Crystal & System & Functional & Remark & ²⁷Al isotropic hyperfine coupling constant [MHz] & ²⁷Al anisotropic hyperfine constant b (A∥ = a + 2b) [MHz] \\
\hline
theta-aluminum(III) oxide & magnesium–hafnium defect pair (Mg$_\text{Al}$–Hf$_\text{Al}$), charge -1, spin 1/2, on the Al site with 6 O at a mean 1.93 Å and the Al site with 6 O at a mean 1.93 Å, about C1 symmetry, nucleus: Al with 6 O at 1.82 to 1.94 Å, 3.04 Å from the atom with the most spin & r2SCAN on HSE06 geometries & the isotropic part lacks core polarization & 70.2 & 1.71 \\